DFT results

clean (-111)-oriented monoclinic ZrO2 surface, surface Zr atom (bonded to 7 O; 1.4 Å below the surface's top heavy atom; one of 3 alike) by r²SCAN ΔSCF on r²SCAN+rVV10 geometries (remark: its lab check passed, but had no case like this; less sure for a transition metal in a compound) -> zirconium 3d5/2 core-electron binding energy shift (ΔCEBE) from the same level in the substrate -0.23 eV, Zr 3d5/2 BE shift from the substrate line (initial-state part only) -0.36 eV, final-state component of the Zr 3d5/2 CLS (referenced to the substrate line) 0.13 eV